LiMgCrVO4 [P2/m] | r²SCAN+U | largest atom-resolved magnetic moment: 2.41 Bohr magnetons | spontaneous magnetization: 0.00 T | energy by which FM order is favored over the best competing order: -147.8 meV per magnetic atom
Hf7Ta7O12H10 [P-4m2], (001) surface | r²SCAN+rVV10 | surface energy: 1.8 J/m2
Mg3BeO4 [Cmc21] | hybrid DFT (HSE06) | total magnetic moment per atom: 0.0 μB per atom
MgCN<sub>2</sub> [Pnnm, no. 58] | derived from the RPA on the volume (on r²SCAN's orbitals) | density (RPA): 2.56 g/cm³
Fe<sub>7</sub>Ge [I4/mmm, no. 139] | DFT (r2SCAN) | total magnetic moment per atom: 2.3 μB per atom
Si<sub>2</sub>Se<sub>3</sub> [C2/m, no. 12] | r²SCAN+rVV10 | volume: 26 A^3/atom
Mn2Fe2OsF15 [P21/c] | r²SCAN+U | volume: 14 A^3/atom
Sn<sub>2</sub>Te<sub>2</sub>S [R-3m, no. 166] | rev-vdW-DF2 | calculated bandgap: 0.0 eV
NbCr<sub>2</sub>C<sub>2</sub> [P-3m1, no. 164] | DFT-PBEsol | total magnetic moment per atom: 0.0 μB per atom
Sr3O2(SO4) [P21/m] | DFT (r2SCAN) | total magnetic moment per atom: 0.0 μB per atom
Tl<sub>3</sub>Ba<sub>3</sub>HfIrTa<sub>4</sub>O<sub>18</sub> [P-3m1, no. 164] | DFT (r2SCAN) | crystal density: 9.85 g/cm³ | atomization energy per atom: 6.34 eV/atom
Bi<sub>2</sub>Pa<sub>2</sub>NpHfO<sub>12</sub> [C2/m, no. 12] | DFT (r2SCAN) | crystal density: 10.42 g/cm³ | decomposition energy ΔE<sub>d</sub> (compound minus competing phases): 31 meV atom⁻¹ | atomization energy per atom: 6.57 eV/atom
Th<sub>3</sub>Co<sub>13</sub>B<sub>2</sub> [P6/mmm, no. 191] | DFT (r2SCAN) | E<sub>f</sub>: -0.1 eV/atom
V3O4 [Fdd2] | r²SCANh | total magnetic moment per atom: 0.3 μB per atom
PrCu3ScTc3O12 [R-3, no. 148] | r²SCAN+U+rVV10 | E<sub>f</sub>: -2.0 eV/atom
Y<sub>2</sub>MnCoSn<sub>2</sub> [P2<sub>1</sub>/m, no. 11] | DFT (r2SCAN) | crystal density: 6.65 g/cm³ | decomposition energy ΔE<sub>d</sub> (compound minus competing phases): 96 meV atom⁻¹ | atomization energy per atom: 4.32 eV/atom | density of states at the Fermi level: 0.40 per eV per atom